rhombohedral Ag6 F12 Pb1 (R-3, rhombohedral); r2SCAN meta-GGA; formation energy -1.48 eV atom⁻¹
Mo2P3 (P-6m2); r2SCAN meta-GGA; average interband ε₂ between 800 and 2500 nm 9.1
FeRh4CuGa2 (P4/mmm); r2SCAN meta-GGA; Fe local moment 3.42 Bohr magnetons; Rh local moment 0.40 Bohr magnetons
BaEuZnTe3 (Cmcm); r2SCAN+rVV10; DOS(EF) 0.082 per eV per atom
tetragonal N1 Pt1 Ta1 V2 (P4/mmm, tetragonal); r2SCAN meta-GGA; modulus of the V atomic spin moment with SO coupling 1.20 Bohr magnetons
AgCu2IrCl8 (P-1); r2SCAN meta-GGA; formation energy -0.68 eV atom⁻¹
monoclinic Al1 O8 Te2 V1 (P21/c, monoclinic); r2SCAN+rVV10; stiffness coefficient c44 46.4 GPa; stiffness coefficient c55 49.6 GPa; stiffness coefficient c66 43.3 GPa; stiffness coefficient c15 -11.6 GPa; stiffness coefficient c25 -9.1 GPa; stiffness coefficient c35 -32.2 GPa
monoclinic Br8 Tc1 Zn2 (C2/m, monoclinic); r2SCAN+rVV10; electron effective mass 24.00 m_0
orthorhombic B1 C2 V4 (Cmcm, orthorhombic); r2SCAN meta-GGA; unscreened plasma frequency 2.59 eV; √⟨v_F²⟩ 2.38 ×10⁵ m/s; ρ·λ 19.4 ×10⁻¹⁶ Ω m²; lowest Drude plasma frequency 2.33 eV; maximum Drude plasma frequency 3.00 eV; ρλ product along the best axis 16.2 ×10⁻¹⁶ Ω m²
hexagonal Au1 Mg2 (P-62m, hexagonal); r2SCAN meta-GGA; resistivity–mean free path product along the worst axis 14.4 ×10⁻¹⁶ Ω m²
monoclinic Ag2 F8 In1 La1 (P2/m, monoclinic); r2SCAN meta-GGA; electron DOS mass mde 0.54 m_0; conduction band effective density of states Nc at room temperature 1e+19 per cm³; gap to the next-higher conduction band 2.33 eV; mh* 12 m_0; hole DOS effective mass 16 m_0; effective density of states in the valence band at room temperature 1.6e+21 per cm³
hexagonal In2 Mg6 Pt1 (P-62m, hexagonal); r2SCAN meta-GGA; shear modulus μ 24.2 GPa; Young's modulus 62.4 GPa; Poisson ratio 0.29; ρ 4.98 g/cm3; bulk modulus under hydrostatic loading 47.8 GPa; universal anisotropy index A^U 0.68
tetragonal Ba1 O6 Sr1 Ti2 (P4/mmm, tetragonal); r2SCAN meta-GGA; average QTAIM charge of Ba 1.57 e; average QTAIM charge of Sr 1.64 e; average QTAIM charge of Ti 2.33 e; average QTAIM charge of O -1.31 e
Ni3Cu2Zn2 (C2/m); r2SCAN meta-GGA; ⟨V_Bader⟩(Ni) 11.5 Å³; ⟨V_Bader⟩(Cu) 11.6 Å³; ⟨V_Bader⟩(Zn) 11.1 Å³
tetragonal La1 Sn6 Y1 (P4/mmm, tetragonal); r2SCAN meta-GGA; first-neighbor distance r(Sn–Sn) 3.31 Å; shortest Y–Sn distance 3.31 Å; shortest La–Sn distance 3.37 Å
Y6Rh5Pd (Cmmm); r2SCAN meta-GGA; real part of the dielectric constant at a wavelength of 633 nm -5.5; imaginary permittivity ε″ at 633 nm 9.2